First-principles data

DFT (r2SCAN) gives GaN(10-10) covered by TaPd3 an interface energy of 1.30 J/m².
DFT (r2SCAN) gives O-terminated diamond(001) covered by C49-TiSi2 an interface energy of -5.12 J/m².
DFT (r2SCAN) gives In2AsP(001) covered by Ag an interface energy of 0.71 J/m².
DFT (r2SCAN) gives Au on CdS(000-1) an interface energy of 0.54 J/m².
DFT (r2SCAN) gives ZnO(0001) covered by AuCu an interface energy of 0.90 J/m².
DFT (r2SCAN) gives Ge(001) covered by VB an interface energy of 2.37 J/m².
DFT (r2SCAN) gives Si(111) covered by TiSi2, with segregated Sc an interface energy of 0.92 J/m².
DFT (r2SCAN) predicts that Eu on ZnO(0001) has an interface energy of -5.08 J/m².
DFT (r2SCAN) predicts that Si(001) covered by Cr3Si, with segregated S has an interface energy of 1.65 J/m².
DFT (r2SCAN) gives In2AsP(001) covered by FeB4 an interface energy of 2.01 J/m².
DFT (r2SCAN) predicts that diamond(110) covered by FeGe has an interface energy of 3.76 J/m².
DFT (r2SCAN) gives TiSi on Si(001), with segregated Te an interface energy of 1.59 J/m².
DFT (r2SCAN) gives AlGaN2(0001) covered by Rh2Si an interface energy of 1.79 J/m².
DFT (r2SCAN) gives BeTe(001) covered by Li an interface energy of -2.70 J/m².
DFT (r2SCAN) gives PdCoO2 on ZnO(000-1) an interface energy of -0.10 J/m².
DFT (r2SCAN) predicts that ZnO(10-10) covered by MoP has an interface energy of 1.67 J/m².
DFT (r2SCAN) gives Cd2SeTe(110) covered by Sn an interface energy of 0.40 J/m².
DFT (r2SCAN) gives CoAl on 6H-SiC(000-1) an interface energy of 1.74 J/m².
DFT (r2SCAN) gives ZnTe(001) covered by Y an interface energy of -2.45 J/m².
DFT (r2SCAN) gives Si(001) covered by TiGe2 an interface energy of 1.01 J/m².
DFT (r2SCAN) predicts that O-terminated diamond(001) covered by PtGa2 has an interface energy of -1.78 J/m².
DFT (r2SCAN) predicts that diamond(110) covered by LaSe has an interface energy of 4.70 J/m².
DFT (r2SCAN) gives 6H-SiC(0001) covered by Zr3Ir an interface energy of 0.58 J/m².
DFT (r2SCAN) gives GaAs(001) covered by Hf3Rh5 an interface energy of 0.88 J/m².
DFT (r2SCAN) gives CdS(0001) covered by WSi2 an interface energy of 1.64 J/m².
DFT (r2SCAN) gives diamond(111) covered by Ti2Pd3 an interface energy of 2.84 J/m².
DFT (r2SCAN) gives Si(001) covered by Mg2La an interface energy of 0.06 J/m².
DFT (r2SCAN) predicts that Hf3Si2 on Si(111), with segregated As has an interface energy of 0.90 J/m².
DFT (r2SCAN) predicts that AlSb(001) covered by ScPd has an interface energy of 0.39 J/m².
DFT (r2SCAN) predicts that InGaP2(001) covered by Ti3Pd5 has an interface energy of 0.00 J/m².
DFT (r2SCAN) predicts that HfGe2 on AlN(000-1) has an interface energy of 1.58 J/m².
DFT (r2SCAN) predicts that AlGaAs2(110) covered by Ni4B3 has an interface energy of 1.22 J/m².